Calculated properties

CrC3O6 (P-1) was studied in r2SCAN+U+rVV10 (remark: the magnetic order is undecided), where its size of the spin polarisation at Fermi level equals 2 %.